DFT results

| Crystal | Theory | r(Rh-Cl) between the central atom and the ligand [Å] | r(Rh-C) between the central atom and the ligand [Å] | Internuclear distance between the central atoms [Å] |
|---|---|---|---|---|
| gaseous [RhCl(CO)2]2 | PBE0-D3(BJ) | 2.375 | 1.838 | 3.107 |